optB88-vdW//r2SCAN+rVV10 predicts that the reaction MoCl5 → MoCl4* + Cl* at a full inhibitor layer of butylphosphonic acid (bound by BuPO3H2 → PC4H10O3* + ½ H2; 5.7 per nm²), less one molecule per cell, on bare Ru(0001) (1.57 nm² cell) (remark: not checked against measurements; includes a rearrangement of the surface; its electronic state is in doubt; other bonds change too; the inhibitors move aside, over an unknown barrier; the reference layer relaxed to a lower form) has a ΔE<sub>r</sub> for forming the adsorbed products from the non-interacting reactants of -2.82 eV.
optB88-vdW//rev-vdW-DF2 gives the reaction BHI2* → BHI* + I* on Mo(321) (remark: not checked against measurements) a reaction energy relative to isolated adsorbed species, without coadsorbate interactions of -3.02 eV.